Calculated properties

the gas-phase dissociative ionization e⁻ + ScH2(NH2) → ScH2 + NH2⁺ + 2 e⁻ by B2GP-PLYP-D3(BJ)//ωB97X-D3(BJ) (remark: not checked against measurements) -> 0 K thermochemical threshold energy 15.50 eV
the gas-phase ion-pair formation e⁻ + CH3CCl3 → CH3CCl2⁺ + Cl⁻ + e⁻, parent molecule: 1,1,1-trichloroethane by PBE0-D3(BJ)//ωB97X-D3(BJ) (remark: not checked against measurements) -> 0 K thermochemical threshold energy 7.16 eV
electron-impact cracking of ReBr$_2$ gas to ReBr⁺ + Br + 2e⁻ by CCSD(T)//ωB97X-D3(BJ) (remark: not checked against measurements) -> 0 K thermochemical threshold energy 11.66 eV
CHCl$_2$ + F⁻ channel of DEA to gaseous CHFCl$_2$ by r2SCAN-D4//ωB97X-D3(BJ) (remark: not checked against measurements) -> 0 K thermochemical threshold energy 1.19 eV